Formula & Symmetry & System & Theory & Result \\
\hline
Sn2ZrPbO6 & P4mm & at 7.5 GPa & mTASK & mean electron effective mass 0.33 m_e \\
Re3Pt12Cu & P4/mmm & +3% shear strain between [001] and [100] & PBEsol+SOC & density of states within about 0.4 eV of the Fermi level 1.095 states/eV per atom \\
tetragonal Co1 Ni5 & P4/mmm & (001)-plane biaxial strain: +1% & PBEsol+DMFT & largest lasting moment of a d shell in the paramagnet 1.137 μB; largest instantaneous moment of a d shell 1.714 μB; mass enhancement of the quasiparticles 2.376 \\
monoclinic Nb1 S5 Se3 Sn3 & Cm & - & DFT (r2SCAN) & density of states within about 0.4 eV of the Fermi level 0.305 states/eV per atom \\